Simulation summary

Ag2In (space group Cmcm), (001) surface, 9.6 Å film | r²SCAN+SOC | calculated electronic band gap 0.00 eV
Hf1 Nb2 Sn2 Zr1 (space group I4mm, #107), (100) face, film thickness 6.0 Å | r²SCAN+SOC | calculated electronic band gap 0.00 eV
Co1 In1 Ni1 Sb1 (space group P2₁, #4), (001) face, film thickness 15.3 Å | r²SCAN+rVV10 | calculated electronic band gap 0.00 eV
Hf4 N4 Sc1 (space group I4/m, #87), (001) face, film thickness 6.7 Å | HSE06 hybrid DFT | calculated electronic band gap 0.00 eV
Pd1 Sn1 Zr1 (space group Pnma, #62), (010) face, film thickness 6.8 Å | HSE06 hybrid DFT | calculated electronic band gap 0.00 eV
Ga2 I6 Sn1 (space group R3, #146) | HSE06+D3 | calculated electronic band gap 2.67 eV
N1 Sn1 Ti2, thin (112̄0)-oriented layer, ~8 Å thick, indexed on the ordered crystal's axes, outermost Sn replaced by Pb | r2SCAN meta-GGA | calculated electronic band gap 0.00 eV
Ti5Sb3, (101) film, about 7 Å thick, with Zr for the outermost Ti | HSE06 hybrid DFT | calculated electronic band gap 0.00 eV